Simulation summary

According to HSE06, NbW (space group Amm2) (remark: doubtful: it includes the strain energy of another functional's geometry) has a heat of formation of -0.04 eV per atom.

According to PBEsol, Zr2WSi2 (space group P4/mbm) has a heat of formation of -0.81 eV per atom.